First-principles data

## 4H-SiC (P6$_{3}$mc), C-C pair (C$_{i}$–C$_{Si}$), 4H structure, net charge -1, Cs-symmetric geometry
RPBE at r²SCAN's lattice results
bond length C-C (the shortest at the defect): 1.435 Å